AsFRaZn in P4/nmm was studied in r2SCAN, where its Ra-projected mean phonon frequency equals 75 cm-1, its Zn-projected mean phonon frequency equals 121 cm-1, its As-projected mean phonon frequency equals 139 cm-1 and its F-projected mean phonon frequency equals 220 cm-1.

Within r2SCAN, CaLa2O6Pd in P2_1/c is found to have a Ca-projected mean phonon frequency of 271 cm-1, a La-projected mean phonon frequency of 125 cm-1, a Pd-projected mean phonon frequency of 265 cm-1 and an O-projected mean phonon frequency of 386 cm-1.

Al2B2F2O6Sn in I4_1/amd was studied in r2SCAN, where its Al-projected mean phonon frequency equals 442 cm-1, its Sn-projected mean phonon frequency equals 127 cm-1, its B-projected mean phonon frequency equals 929 cm-1, its O-projected mean phonon frequency equals 550 cm-1 and its F-projected mean phonon frequency equals 354 cm-1.

Ca2O6PtRh in C2/m was studied in r2SCAN, where its Ca-projected mean phonon frequency equals 225 cm-1, its Pt-projected mean phonon frequency equals 196 cm-1, its Rh-projected mean phonon frequency equals 255 cm-1 and its O-projected mean phonon frequency equals 456 cm-1.